Computed values

Compound & Case & Functional & Remark & Initial-state O 1s binding-energy shift (relative to its element's mean in the defect-free film) [eV] & Initial-state O 1s binding-energy shift (relative to the same atom without the defect) [eV] \\
\hline
amorphous InGaZnO$_4$ & O atom (bonded to 1 In, 2 Ga and 1 Zn; 3.38 Å from the defect) at an O vacancy holding one H (charge -1; as H on metal; the missing O was bonded to 2 Ga and 1 Zn; nearest metals In at 2.0 Å, In at 2.1 Å, In at 2.4 Å, Ga at 2.8 Å and Ga at 3.5 Å) & DFT-r2SCAN & not checked against measurements; a learned potential made the glass; it may ionize in a larger cell; metals trap two of the electrons, and in HSE06 such forms are almost never as stable as charge +1; without the cell's charged background, about 0.2 eV higher per unit of positive charge; with the core hole its sign may differ & 0.49 & -0.27 \\